First-principles data

Task: estimate the r2SCAN+rVV10 result for NaGaOSe (space group Pmc2_1, orthorhombic).
Answer: net spin moment 0.00 μB/atom

Q: What does crystal optics for second-harmonic generation (r2SCAN's bands, shifted to HSE06's gap) give for phosphorus oxynitride (PON) (space group Cc, monoclinic) (wavelength: 532)?
A: The walk-off angle along the optimal phase-matching direction at 532 nm is 2.9 °, the birefringence (λ = 532 nm) is 0.169 and the shortest phase-matched second-harmonic wavelength is 188 nm.

Q: What does r2SCAN+U give for wurtzite cobalt(II) oxide (space group P6_3mc, hexagonal)?
A: The ΔEf is -1.23 eV/atom.
In experiments on CoO (Fm-3m), the formation enthalpy is -240 kJ/mol (298 K).

Task: estimate the r2SCAN+rVV10 result for KAu3S2 (space group P-3m1, trigonal).
Answer: maximum eigenvalue of the hole effective-mass tensor 1.02 mₑ, energy separation between the highest and second-highest valence bands at the VBM k-point 0.00 eV, minimum interband spacing to the next-higher band over near-edge electron states 1.05 eV and smallest energy separation to the next band among states near the valence band maximum 0.00 eV

Q: What does hybrid DFT (HSE06) give for Te2SeO7 (space group Pmn2_1, orthorhombic)?
A: The calculated minimum direct band gap is 4.71 eV.

Task: estimate the r2SCAN+rVV10 result for TlSbP2Se6 (space group P21).
Answer: theoretical density 5.29 g/cm³, decomposition energy ΔEd (compound minus competing phases) -18 meV/atom and cohesive energy 3.11 eV/atom

Q: What does DFT (r2SCAN) give for La3Ag3Sb4 (space group I-43d, cubic)?
A: The volume is 26.8 A^3/atom.

Q: What does vdW-DF-cx give for ScIn3Br6 (space group R-3)?
A: The theoretical density is 4.31 g/cm³.

Task: estimate the a calculation of effective masses (r2SCAN on HSE06's structure, without spin-orbit coupling) result for KBeAs (space group P4/nmm, tetragonal).
Answer: hole effective mass in the lightest direction 0.27 mₑ, maximum eigenvalue of the hole effective-mass tensor 30.16 mₑ, energy separation between the highest and second-highest valence bands at the VBM k-point 0.00 eV, minimum interband spacing to the next-higher band over near-edge electron states 0.00 eV, smallest energy separation to the next band among states near the valence band maximum 0.00 eV and direction-averaged effective mass of electrons or holes, whichever is heavier (r2SCAN) 0.40 mₑ

Task: estimate the r2SCAN+rVV10 result for Ba2AcAu3Si3 (space group Amm2, orthorhombic).
Answer: theoretical density 8.31 g/cm³, decomposition energy ΔEd (compound minus competing phases) 51 meV/atom, cohesive energy 4.51 eV/atom and Fermi-level density of states 0.55 per eV per atom

Task: estimate the r2SCAN+rVV10 result for Ba2SiTe4 (space group P21/m).
Answer: ΔEf -1.28 eV/atom

Q: What does r2SCAN+rVV10 give for Mn3SeS2 (space group P6_3/mmc, hexagonal)?
A: The maximum eigenvalue of the hole effective-mass tensor is 0.71 mₑ, the energy separation between the highest and second-highest valence bands at the VBM k-point is 0.00 eV, the minimum interband spacing to the next-higher band over near-edge electron states is 0.00 eV and the smallest energy separation to the next band among states near the valence band maximum is 0.00 eV.

Q: What does r2SCAN+rVV10 give for K2ZrSnTe4 (space group C2/c, monoclinic)?
A: The ΔEf is -0.93 eV/atom.

Task: estimate the DFT (r2SCAN) result for Ag2Cu2Ga6O9 (space group P2_1/m, monoclinic).
Answer: ΔEf -1.60 eV/atom

Q: What does at 0 K, r2SCAN give for BaBeS2 (space group I-42d, tetragonal)?
A: The largest clamped electro-optic coefficient is 1.52 pm/V, the constant-strain EO figure of merit n³r in the most favorable direction is 18.8 pm/V and the largest clamped electro-optic figure of merit n³r/ε with ε along the field is 1.41 pm/V.

Task: estimate the DFT (r2SCAN) result for ZrIrGe (space group Pnma, orthorhombic).
Answer: net spin moment 0.00 μB/atom